First-principles data

LaLi5 (space group F-43m)
functional: HSE06
remark: doubtful: the average over energy may be far from the value at the Fermi level itself, and can even change the other way
electronic density of states near the Fermi level (within about 0.2 eV): 0.449 states/eV per atom

K2PbBr4 (space group C2/m)
functional: HSE06
⟨d⟩ from the K site to its 7 NNs: 3.430 Å

Nb2MoAl7Co (space group Cm)
functional: vdW-DF2
formation energy: -0.30 eV atom⁻¹

CdHg3Te4 (space group I-42m), +1% biaxial strain in the (100) plane
functional: r2SCAN+rVV10
volume per atom: 34.9 Å³ per atom

Lu2BiO2 (space group I4/mmm)
functional: HSE06
formation energy: -2.76 eV atom⁻¹

Ga4Al2PSb5 (space group P3m1), +0.75% uniaxial strain along [1-100]
functional: SevenNet-0 (machine-learned potential)
volume per atom: 28.4 Å³ per atom

Hg5Se4Te (space group P3m1), -1.5% uniaxial strain along [0001]
functional: Stillinger-Weber (force field)
elastic strain energy: 1.144 meV/atom
uniaxial stress σ (positive in tension): -0.826 GPa

Ir4AgCu (space group Amm2)
functional: SOGGA
electronic density of states near the Fermi level (within about 0.2 eV): 1.248 states/eV per atom

Sc2O (space group P-3m1)
functional: r2SCAN
volume per atom: 15.7 Å³ per atom

Sc2O2Se (space group P-3m1), on the lattice of Tm2O2Se
functional: r2SCAN
theoretical band gap: 0.99 eV

Zn2Ge3O8 (space group C2/m)
functional: MACE-MPA-0 (machine-learned potential)
bulk modulus: 137 GPa

Ag9InSn2 (space group P-6m2), +3% biaxial strain in the (0001) plane, other dimensions held
functional: PBEsol
electronic density of states near the Fermi level (within about 0.4 eV): 0.314 states/eV per atom
⟨σ∥⟩ (tension positive): 5.084 GPa